Computed values

Crystal; Symmetry; System; Theory; Remark; Result
cubic MoZn4Zr; No. 216; neutral Zn_Zr defect, 24-atom supercell, elemental reference states; PBEsol; -; formation energy E_f 2.82 eV
orthorhombic GaScY; No. 62; -; HSE06; doubtful: it includes the strain energy of another functional's geometry; formation enthalpy -0.55 eV per atom
(110)-oriented monoclinic Co2Fe surface; No. 12; slab thickness = 13.6 Å; PBEsol; -; "average distance from each atom to its closest neighbor 2.344 Å; extent of the slab's atomic coordinates along the surface normal 12.35 Å; shortest interatomic distance 2.235 Å"
orthorhombic AgCu3In3Sn; No. 25; -; SG4; doubtful; average DOS within approximately ±0.4 eV of the Fermi level 0.298 states/eV per atom